Calculated properties

[DFT-r2SCAN] nitratine (sodium nitrate): N 2p orbital occupancy per atom = 1.8, band center ε_2p − E_VBM of occupied N states = -7.65 eV, O 2p orbital occupancy per atom = 4.5, band center ε_2p − E_VBM of occupied O states = -3.01 eV
[DFT-r2SCAN] CeLaO2Os2P2 (P4mm, tetragonal): O 2p orbital occupancy per atom = 4.7, centre of gravity of the occupied O 2p states with respect to the Fermi energy = -4.33 eV
[DFT-r2SCAN] CuHf2Ir (P4/mmm, tetragonal): Hf 5d orbital occupancy per atom = 3.1, centre of gravity of the occupied Hf 5d states with respect to the Fermi energy = -2.91 eV, Ir 5d orbital occupancy per atom = 7.9, centre of gravity of the occupied Ir 5d states with respect to the Fermi energy = -3.72 eV, Cu 3d orbital occupancy per atom = 9.7, centre of gravity of the occupied Cu 3d states with respect to the Fermi energy = -3.40 eV
[DFT-r2SCAN] Co3Sc2Zr2 (I2_13, cubic): Sc 3d orbital occupancy per atom = 1.9, centre of gravity of the occupied Sc 3d states with respect to the Fermi energy = -1.97 eV, Zr 4d orbital occupancy per atom = 3.2, centre of gravity of the occupied Zr 4d states with respect to the Fermi energy = -2.45 eV, Co 3d orbital occupancy per atom = 7.9, centre of gravity of the occupied Co 3d states with respect to the Fermi energy = -2.09 eV
[r2SCAN+rVV10] AuCl5Ga (C2/c, monoclinic): Au 5d orbital occupancy per atom = 9.3, centre of gravity of the occupied Au 5d states with respect to the Fermi energy = -3.76 eV, Ga 4s orbital occupancy per atom = 0.9, centre of gravity of the occupied Ga 4s states with respect to the Fermi energy = -9.38 eV, Ga 4p orbital occupancy per atom = 1.5, Cl 3p orbital occupancy per atom = 5.4
[DFT-r2SCAN] AgCu3Ga4La2 (P-4m2, tetragonal): La 5d orbital occupancy per atom = 2.2, centre of gravity of the occupied La 5d states with respect to the Fermi energy = -2.23 eV, La 4f orbital occupancy per atom = 0.1, centre of gravity of the occupied La 4f states with respect to the Fermi energy = -1.65 eV, Cu 3d orbital occupancy per atom = 9.7, centre of gravity of the occupied Cu 3d states with respect to the Fermi energy = -3.18 eV
[r2SCAN+rVV10] La8Ir3PTe4 (R-3m): La 5d orbital occupancy per atom = 2.0, centre of gravity of the occupied La 5d states with respect to the Fermi energy = -2.86 eV, La 4f orbital occupancy per atom = 0.2, centre of gravity of the occupied La 4f states with respect to the Fermi energy = -2.29 eV, Ir 5d orbital occupancy per atom = 8.1, centre of gravity of the occupied Ir 5d states with respect to the Fermi energy = -2.58 eV
[DFT-r2SCAN] Ge2Ni8Pt (Immm, orthorhombic): Ge 4p orbital occupancy per atom = 3.2, centre of gravity of the occupied Ge 4p states with respect to the Fermi energy = -4.68 eV
[r2SCAN+rVV10] CH8CuN2O5P2 (C2/c, monoclinic): C 2p orbital occupancy per atom = 1.6, band center ε_2p − E_VBM of occupied C states = -6.99 eV, P 3p orbital occupancy per atom = 1.9, band center ε_3p − E_VBM of occupied P states = -6.50 eV, O 2p orbital occupancy per atom = 5.0, band center ε_2p − E_VBM of occupied O states = -4.08 eV
[DFT-r2SCAN] Mo6Ta (R-3, rhombohedral): Ta 5d orbital occupancy per atom = 3.9, centre of gravity of the occupied Ta 5d states with respect to the Fermi energy = -2.51 eV, Mo 4d orbital occupancy per atom = 5.2, centre of gravity of the occupied Mo 4d states with respect to the Fermi energy = -2.78 eV
[DFT-r2SCAN] Ti3SnO8 (P2): O 2p orbital occupancy per atom = 4.9, band center ε_2p − E_VBM of occupied O states = -2.30 eV
[DFT-r2SCAN] Ba2Ru3O10 (C2/m): Ba 5p orbital occupancy per atom = 5.9, centre of gravity of the occupied Ba 5p states with respect to the Fermi energy = -11.21 eV, Ru 4d orbital occupancy per atom = 5.6, centre of gravity of the occupied Ru 4d states with respect to the Fermi energy = -4.61 eV, O 2p orbital occupancy per atom = 4.9, centre of gravity of the occupied O 2p states with respect to the Fermi energy = -3.49 eV
[r2SCAN+U] Fe3O8VZn2 (C2/m, monoclinic): Zn 3d orbital occupancy per atom = 9.9, band center ε_3d − E_VBM of occupied Zn states = -5.84 eV, Fe 3d orbital occupancy per atom = 5.7, band center ε_3d − E_VBM of occupied Fe states = -6.94 eV, V 3d orbital occupancy per atom = 3.1, band center ε_3d − E_VBM of occupied V states = -2.41 eV
[r2SCAN+U] SmMn(SeO3)2Cl (P-1): Cl 3p orbital occupancy per atom = 5.6, band center ε_3p − E_VBM of occupied Cl states = -2.30 eV, O 2p orbital occupancy per atom = 4.9, band center ε_2p − E_VBM of occupied O states = -3.38 eV
[r2SCAN+rVV10] C12H12F6N2O4Si (P2_1/c, monoclinic): C 2p orbital occupancy per atom = 2.7, band center ε_2p − E_VBM of occupied C states = -4.47 eV, O 2p orbital occupancy per atom = 4.7, band center ε_2p − E_VBM of occupied O states = -2.99 eV, F 2p orbital occupancy per atom = 5.7, band center ε_2p − E_VBM of occupied F states = -2.57 eV
[r2SCAN+rVV10] Br2CeO (P2_1/m, monoclinic): Ce 5d orbital occupancy per atom = 1.5, band center ε_5d − E_VBM of occupied Ce states = -2.79 eV, Ce 4f orbital occupancy per atom = 0.9, band center ε_4f − E_VBM of occupied Ce states = -1.40 eV, O 2p orbital occupancy per atom = 4.5, band center ε_2p − E_VBM of occupied O states = -2.70 eV
[DFT-r2SCAN] N8Na4Np3Sc (C2/m, monoclinic): N 2p orbital occupancy per atom = 3.9, centre of gravity of the occupied N 2p states with respect to the Fermi energy = -3.12 eV
[r2SCAN+U+rVV10] F12MnMo2 (P-1, triclinic): Mn 3d orbital occupancy per atom = 5.1, band center ε_3d − E_VBM of occupied Mn states = -1.75 eV, Mo 4d orbital occupancy per atom = 3.1, band center ε_4d − E_VBM of occupied Mo states = -5.48 eV, F 2p orbital occupancy per atom = 5.5, band center ε_2p − E_VBM of occupied F states = -4.51 eV
[DFT-r2SCAN] SrAcB12 (Fm-3m): Ac 6d orbital occupancy per atom = 1.7, centre of gravity of the occupied Ac 6d states with respect to the Fermi energy = -5.32 eV, Ac 5f orbital occupancy per atom = 0.5, centre of gravity of the occupied Ac 5f states with respect to the Fermi energy = -4.78 eV, B 2p orbital occupancy per atom = 2.5, centre of gravity of the occupied B 2p states with respect to the Fermi energy = -5.57 eV
[r2SCAN+rVV10] Cl6Cs2InRb (Pmmn, orthorhombic): In 5p orbital occupancy per atom = 1.4, Cl 3p orbital occupancy per atom = 5.6, band center ε_3p − E_VBM of occupied Cl states = -0.90 eV
[DFT-r2SCAN] HfPt3Zn2 (P-3m1, trigonal): Hf 5d orbital occupancy per atom = 3.1, centre of gravity of the occupied Hf 5d states with respect to the Fermi energy = -3.77 eV, Pt 5d orbital occupancy per atom = 9.1, centre of gravity of the occupied Pt 5d states with respect to the Fermi energy = -3.75 eV, Zn 3d orbital occupancy per atom = 10, centre of gravity of the occupied Zn 3d states with respect to the Fermi energy = -7.58 eV
[DFT-r2SCAN] HfNiPdZn (I-4m2, tetragonal): Hf 5d orbital occupancy per atom = 3.3, centre of gravity of the occupied Hf 5d states with respect to the Fermi energy = -3.07 eV, Ni 3d orbital occupancy per atom = 8.9, centre of gravity of the occupied Ni 3d states with respect to the Fermi energy = -2.24 eV, Pd 4d orbital occupancy per atom = 9.2, centre of gravity of the occupied Pd 4d states with respect to the Fermi energy = -4.31 eV
[r2SCAN+U] FeMn2O4 (C2/m, monoclinic): Mn 3d orbital occupancy per atom = 5.0, centre of gravity of the occupied Mn 3d states with respect to the Fermi energy = -3.89 eV, Fe 3d orbital occupancy per atom = 5.8, centre of gravity of the occupied Fe 3d states with respect to the Fermi energy = -6.37 eV, O 2p orbital occupancy per atom = 5.2, centre of gravity of the occupied O 2p states with respect to the Fermi energy = -4.62 eV
[DFT-r2SCAN] Al4IrSi2Sr (P4/mmm, tetragonal): Ir 5d orbital occupancy per atom = 8.3, centre of gravity of the occupied Ir 5d states with respect to the Fermi energy = -3.47 eV, Al 3p orbital occupancy per atom = 2.1, centre of gravity of the occupied Al 3p states with respect to the Fermi energy = -4.17 eV, Si 3p orbital occupancy per atom = 3.3, centre of gravity of the occupied Si 3p states with respect to the Fermi energy = -3.46 eV
[DFT-r2SCAN] Cu2In9Y3 (Immm, orthorhombic): In 5p orbital occupancy per atom = 2.2, centre of gravity of the occupied In 5p states with respect to the Fermi energy = -3.33 eV
[DFT-r2SCAN] Ni2SnY2 (P4/mbm, tetragonal): Sn 5p orbital occupancy per atom = 3.0, centre of gravity of the occupied Sn 5p states with respect to the Fermi energy = -2.75 eV
[DFT-r2SCAN] GeNi3Se5 (P2/m, monoclinic): Se 4p orbital occupancy per atom = 4.4, centre of gravity of the occupied Se 4p states with respect to the Fermi energy = -4.30 eV
[r2SCAN+rVV10] C10H11BrN4 (P-1, triclinic): C 2p orbital occupancy per atom = 2.8, band center ε_2p − E_VBM of occupied C states = -4.92 eV, H 1s orbital occupancy per atom = 0.7, band center ε_1s − E_VBM of occupied H states = -5.57 eV, N 2p orbital occupancy per atom = 3.2, band center ε_2p − E_VBM of occupied N states = -3.98 eV
[r2SCAN+rVV10] C13H11Cl2N3O3 (P2_1, monoclinic): N 2p orbital occupancy per atom = 3.4, band center ε_2p − E_VBM of occupied N states = -5.04 eV, Cl 3p orbital occupancy per atom = 5.1, band center ε_3p − E_VBM of occupied Cl states = -3.42 eV
[r2SCAN+U] Co3Mn3O16Ti2 (Cm, monoclinic): O 2p orbital occupancy per atom = 4.8, band center ε_2p − E_VBM of occupied O states = -2.77 eV
[DFT-r2SCAN] CaAuSi (C2/m): Au 5d orbital occupancy per atom = 9.7, centre of gravity of the occupied Au 5d states with respect to the Fermi energy = -5.09 eV, Si 3p orbital occupancy per atom = 3.4, centre of gravity of the occupied Si 3p states with respect to the Fermi energy = -3.14 eV
[DFT-r2SCAN] Ag2Au5Pt (Pbam, orthorhombic): Pt 5d orbital occupancy per atom = 9.3, centre of gravity of the occupied Pt 5d states with respect to the Fermi energy = -2.34 eV, Ag 4d orbital occupancy per atom = 9.9, centre of gravity of the occupied Ag 4d states with respect to the Fermi energy = -4.42 eV, Au 5d orbital occupancy per atom = 9.8, centre of gravity of the occupied Au 5d states with respect to the Fermi energy = -4.25 eV